Simulation summary

MACE-MPA-0 (machine-learned potential) run on KNaPH (P3m1) finished: volume = 22.9 Å³ per atom
AM05 run on CdNa2SiS4 (I-42m) finished: volume = 20.7 Å³ per atom
r2SCAN run on AlAg2Ba (R-3m) finished: volume = 26.9 Å³ per atom
PBEsol run on Fe3Ge2 (R-3m) finished: volume = 12.9 Å³ per atom